First-principles data

DFT-PBEsol predicts that monoclinic Ca$_2$Ni$_2$Ga$_3$ in C2/m, monoclinic has a density of states within about 0.2 eV of the Fermi level of 0.415 states/eV per atom.
optB86b-vdW gives rhombohedral RuIr$_3$ in R$\bar{3}$m, rhombohedral a density of states within about 0.2 eV of the Fermi level of 0.930 states/eV per atom and a mean Fermi velocity of 6.423 10⁵ m/s.
DFT-PBEsol predicts that the (101) face of tetragonal Ti$_3$Ru$_2$Pt in P4/mmm, tetragonal (5.9 Å film) has a density of states within about 0.2 eV of the Fermi level of 0.957 states/eV per atom.
DFT (r2SCAN) gives the (100) surface of TiIr2 in Cmmm (3.8 Å film) a density of states within about 0.2 eV of the Fermi level of 1.282 states/eV per atom.
r2SCAN+rVV10 gives the (10$\bar{1}$0) face of hexagonal Ti$_2$Co$_3$Si in P6$_3$/mmc, hexagonal (12.4 Å film) a density of states within about 0.2 eV of the Fermi level of 0.960 states/eV per atom.
r2SCAN+rVV10 gives the (100) face of tetragonal CoSn$_4$ in P4/nbm, tetragonal (6.2 Å film) a density of states within about 0.2 eV of the Fermi level of 0.242 states/eV per atom, a spin polarisation near the Fermi level of 8.08 % and a largest spin moment on one atom of 1.047 μB.
r2SCAN+rVV10 gives the (110) surface of Ti2Ni3Si4 in Cmce (9.4 Å film) a density of states within about 0.2 eV of the Fermi level of 0.416 states/eV per atom.
LDA (VWN) predicts that the (100) surface of SrPdRuGe2 in I-4m2 (8.4 Å film) has a density of states within about 0.2 eV of the Fermi level of 0.461 states/eV per atom.
DFT (r2SCAN) gives the (10-10) surface of C14 Laves phase ScTc2 in P63/mmc (4.5 Å film) a density of states within about 0.2 eV of the Fermi level of 1.286 states/eV per atom.
DFT-PBEsol gives the (110) face of tetragonal MnFe$_2$CoNi$_2$ in P4mm, tetragonal (5.2 Å film) a density of states within about 0.2 eV of the Fermi level of 1.214 states/eV per atom and a largest spin moment on one atom of 3.740 μB.
DFT-PBEsol gives the (11-20) surface of V3Cr4 in R3m (10.1 Å film) a density of states within about 0.2 eV of the Fermi level of 0.929 states/eV per atom.
DFT (r2SCAN) gives monoclinic AgGeSeS$_2$ in C2/m, monoclinic a density of states within about 0.2 eV of the Fermi level of 0.591 states/eV per atom.
hybrid DFT (HSE06) predicts that rhombohedral Zr$_2$Ni$_3$Sn$_2$ in R3m, rhombohedral has a density of states within about 0.2 eV of the Fermi level of 0.255 states/eV per atom.
DFT-PBEsol predicts that the (110) surface of Sc5MnCu4 in P4/mmm (4.5 Å film) has a density of states within about 0.2 eV of the Fermi level of 1.026 states/eV per atom, a spin polarisation near the Fermi level of -4.78 % and a largest spin moment on one atom of 2.416 μB.
EV93 predicts that the (100) surface of Co3Si in I4/mmm (5.3 Å film) has a density of states within about 0.2 eV of the Fermi level of 1.160 states/eV per atom, a spin polarisation near the Fermi level of -53.09 % and a largest spin moment on one atom of 1.821 μB.
hybrid DFT (HSE06) gives Ti4GaC2Se in P-6m2 a density of states within about 0.2 eV of the Fermi level of 0.200 states/eV per atom.
hybrid DFT (HSE06) predicts that the (010) surface of IrIn in C2/m (6.7 Å film) has a density of states within about 0.2 eV of the Fermi level of 0.417 states/eV per atom.
DFT-PBEsol predicts that the (001) face of tetragonal YbNi$_4$As$_2$ in P4$_2$/mnm, tetragonal (9.2 Å film) has a density of states within about 0.2 eV of the Fermi level of 1.323 states/eV per atom.
r2SCAN+SOC predicts that the (110) face of tetragonal Sn$_3$Te in P4/mmm, tetragonal (6.1 Å film) (remark: doubtful) has a density of states within about 0.2 eV of the Fermi level of 0.512 states/eV per atom.
DFT (LDA) gives the (010) surface of Mg2Ga2Al3 in C2/m (10.1 Å film) (remark: doubtful) a density of states within about 0.2 eV of the Fermi level of 0.404 states/eV per atom.
SOGGA predicts that a (100)-cut slab of Nb$_4$SiBi$_2$ (about 10 Å thick (on the ordered crystal's own axes), with Ta for the outermost Nb) has a density of states within about 0.2 eV of the Fermi level of 0.652 states/eV per atom.
DFT (r2SCAN) predicts that the (10$\bar{1}$0) face of hexagonal Ti$_2$Sn in P6$_3$/mmc, hexagonal (16.3 Å film) has a density of states within about 0.2 eV of the Fermi level of 0.820 states/eV per atom.
DFT (r2SCAN) predicts that the (11$\bar{2}$0) face of rhombohedral InCrO$_2$ in R$\bar{3}$m, rhombohedral (4.5 Å film) has a density of states within about 0.2 eV of the Fermi level of 0.293 states/eV per atom, a spin polarisation near the Fermi level of 68.86 % and a largest spin moment on one atom of 2.529 μB.
vdW-DF2 predicts that a (11-20) film of Mg2Pd3Sb (about 9 Å thick (on the ordered crystal's own axes), with Li for the outermost Mg) has a density of states within about 0.2 eV of the Fermi level of 0.406 states/eV per atom.
HISS predicts that the (100) face of tetragonal YFe$_4$As$_2$ in P4$_2$/mnm, tetragonal (10.7 Å film) has a density of states within about 0.2 eV of the Fermi level of 0.221 states/eV per atom, a spin polarisation near the Fermi level of -12.05 % and a largest spin moment on one atom of 2.943 μB.
r2SCAN+D4 gives tetragonal AgCuAl$_3$ in I4mm, tetragonal a density of states within about 0.2 eV of the Fermi level of 0.319 states/eV per atom.
DFT (r2SCAN) predicts that Ti2W in P21/m has a density of states within about 0.2 eV of the Fermi level of 1.300 states/eV per atom.
vdW-DF2 predicts that a sheet of HfSeTe in P-3m1 (3 layers) has a density of states within about 0.2 eV of the Fermi level of 0.139 states/eV per atom.
DFT (r2SCAN) predicts that the (100) face of triclinic MnIr$_2$Ni$_6$ in P$\bar{1}$, triclinic (8.6 Å film) (remark: not the ground state) has a density of states within about 0.2 eV of the Fermi level of 0.953 states/eV per atom, a spin polarisation near the Fermi level of -51.13 % and a largest spin moment on one atom of 3.779 μB.
vdW-DF3-opt1 predicts that the (100) face of tetragonal V$_7$Sn in I4/mmm, tetragonal (10.6 Å film) has a density of states within about 0.2 eV of the Fermi level of 1.402 states/eV per atom.
hybrid DFT (HSE06) gives TaNi5 in C2/m a density of states within about 0.2 eV of the Fermi level of 0.424 states/eV per atom.
DFT-PBEsol predicts that the (100) face of tetragonal Sr$_2$SnSb$_2$ in P4/mbm, tetragonal (8.2 Å film) has a density of states within about 0.2 eV of the Fermi level of 0.497 states/eV per atom.